Computed values

| crystal | symmetry | case | method | workfunction [eV] |
|---|---|---|---|---|
| (0001)-oriented C14 Mg$_2$Sr surface | No. 194 | Sr-terminated, with 3 Mg beneath | r2SCAN | 2.2 |
| La3TiBi5 | P63/mcm | (0001) surface, ending in TiBi (out of TiBi2) over La3Bi3 | r²SCAN+rVV10 | 3.6 |